| crystal | symmetry | functional | result |
|---|---|---|---|
| Ni3 Sc2 Sr1 | #123 | r2SCAN | bare plasma frequency ω_pl 5.08 eV; RMS Fermi velocity 5.22 ×10⁵ m/s; bulk resistivity × electron mean free path 10.4 ×10⁻¹⁶ Ω m²; smallest intraband plasma frequency 4.11 eV; maximum plasma frequency 5.50 eV; resistivity scaling figure of merit ρλ for the best axis 9.27 ×10⁻¹⁶ Ω m² |
| manganese monogermanide | #194 | r2SCAN | bare plasma frequency ω_pl 5.70 eV; RMS Fermi velocity 8.71 ×10⁵ m/s; bulk resistivity × electron mean free path 13.8 ×10⁻¹⁶ Ω m²; smallest intraband plasma frequency 5.14 eV; maximum plasma frequency 5.97 eV; resistivity scaling figure of merit ρλ for the best axis 12.7 ×10⁻¹⁶ Ω m² |
| Nb1 Rh4 Ti3 | #51 | r2SCAN | bare plasma frequency ω_pl 3.74 eV; RMS Fermi velocity 3.06 ×10⁵ m/s; bulk resistivity × electron mean free path 11.7 ×10⁻¹⁶ Ω m²; smallest intraband plasma frequency 3.51 eV; maximum plasma frequency 4.15 eV; resistivity scaling figure of merit ρλ for the best axis 9.82 ×10⁻¹⁶ Ω m² |
| B1 La1 Pd4 | #191 | r2SCAN | bare plasma frequency ω_pl 3.74 eV; RMS Fermi velocity 5.49 ×10⁵ m/s; bulk resistivity × electron mean free path 20.9 ×10⁻¹⁶ Ω m²; smallest intraband plasma frequency 2.33 eV; maximum plasma frequency 5.58 eV; resistivity scaling figure of merit ρλ for the best axis 10.3 ×10⁻¹⁶ Ω m² |
| CaRhCu4 | F-43m | r2SCAN | bare plasma frequency ω_pl 3.48 eV; RMS Fermi velocity 4.03 ×10⁵ m/s; bulk resistivity × electron mean free path 16.6 ×10⁻¹⁶ Ω m² |
| Ag2 As1 Sb1 Se4 | #74 | r2SCAN | bare plasma frequency ω_pl 1.09 eV; RMS Fermi velocity 3.77 ×10⁵ m/s; bulk resistivity × electron mean free path 169 ×10⁻¹⁶ Ω m²; smallest intraband plasma frequency 0.94 eV; maximum plasma frequency 1.34 eV; resistivity scaling figure of merit ρλ for the best axis 128 ×10⁻¹⁶ Ω m² |
| La2In2Ga | C2/m | r2SCAN | bare plasma frequency ω_pl 2.07 eV; RMS Fermi velocity 2.78 ×10⁵ m/s; bulk resistivity × electron mean free path 34.8 ×10⁻¹⁶ Ω m²; smallest intraband plasma frequency 1.82 eV; maximum plasma frequency 2.28 eV; resistivity scaling figure of merit ρλ for the best axis 27.2 ×10⁻¹⁶ Ω m² |
| Ga1 Pd1 Sc3 | #63 | r2SCAN | bare plasma frequency ω_pl 3.13 eV; RMS Fermi velocity 3.64 ×10⁵ m/s; bulk resistivity × electron mean free path 20.2 ×10⁻¹⁶ Ω m²; smallest intraband plasma frequency 1.11 eV; maximum plasma frequency 3.79 eV; resistivity scaling figure of merit ρλ for the best axis 14.1 ×10⁻¹⁶ Ω m² |
| Rh9 V2 W1 | #166 | r2SCAN | bare plasma frequency ω_pl 4.33 eV; RMS Fermi velocity 4.16 ×10⁵ m/s; bulk resistivity × electron mean free path 11.9 ×10⁻¹⁶ Ω m²; smallest intraband plasma frequency 3.64 eV; maximum plasma frequency 4.63 eV; resistivity scaling figure of merit ρλ for the best axis 11.1 ×10⁻¹⁶ Ω m² |
| I1 Pd1 Te1 | #131 | r2SCAN+rVV10 | bare plasma frequency ω_pl 4.03 eV; RMS Fermi velocity 7.85 ×10⁵ m/s; bulk resistivity × electron mean free path 25.6 ×10⁻¹⁶ Ω m²; smallest intraband plasma frequency 1.25 eV; maximum plasma frequency 6.76 eV; resistivity scaling figure of merit ρλ for the best axis 9.75 ×10⁻¹⁶ Ω m² |
| Al1 Li2 Pt2 Zn3 | #115 | r2SCAN | bare plasma frequency ω_pl 7.32 eV; RMS Fermi velocity 10.1 ×10⁵ m/s; bulk resistivity × electron mean free path 9.68 ×10⁻¹⁶ Ω m²; smallest intraband plasma frequency 7.21 eV; maximum plasma frequency 7.37 eV; resistivity scaling figure of merit ρλ for the best axis 9.34 ×10⁻¹⁶ Ω m² |
| Ca2Rh3As | R-3m | r2SCAN | bare plasma frequency ω_pl 3.82 eV; RMS Fermi velocity 4.46 ×10⁵ m/s; bulk resistivity × electron mean free path 16.3 ×10⁻¹⁶ Ω m²; smallest intraband plasma frequency 3.63 eV; maximum plasma frequency 4.18 eV; resistivity scaling figure of merit ρλ for the best axis 15.1 ×10⁻¹⁶ Ω m² |
| Ba2Pt6SiAs | R-3m | r2SCAN | bare plasma frequency ω_pl 3.63 eV; RMS Fermi velocity 5.48 ×10⁵ m/s; bulk resistivity × electron mean free path 21.8 ×10⁻¹⁶ Ω m²; smallest intraband plasma frequency 2.27 eV; maximum plasma frequency 4.14 eV; resistivity scaling figure of merit ρλ for the best axis 16.9 ×10⁻¹⁶ Ω m² |
| Tl2Te2Se3 | C2/m | r2SCAN+rVV10 | bare plasma frequency ω_pl 4.02 eV; RMS Fermi velocity 8.02 ×10⁵ m/s; bulk resistivity × electron mean free path 26.1 ×10⁻¹⁶ Ω m²; smallest intraband plasma frequency 0.93 eV; maximum plasma frequency 5.63 eV; resistivity scaling figure of merit ρλ for the best axis 14.4 ×10⁻¹⁶ Ω m² |
| Ir3 Pt1 Rh12 | #123 | r2SCAN | bare plasma frequency ω_pl 7.41 eV; RMS Fermi velocity 5.01 ×10⁵ m/s; bulk resistivity × electron mean free path 4.79 ×10⁻¹⁶ Ω m²; smallest intraband plasma frequency 6.85 eV; maximum plasma frequency 7.68 eV; resistivity scaling figure of merit ρλ for the best axis 4.49 ×10⁻¹⁶ Ω m² |
| Hf2 Sc1 Ti3 | #189 | r2SCAN | bare plasma frequency ω_pl 2.98 eV; RMS Fermi velocity 3.12 ×10⁵ m/s; bulk resistivity × electron mean free path 18.8 ×10⁻¹⁶ Ω m²; smallest intraband plasma frequency 2.55 eV; maximum plasma frequency 3.17 eV; resistivity scaling figure of merit ρλ for the best axis 17.4 ×10⁻¹⁶ Ω m² |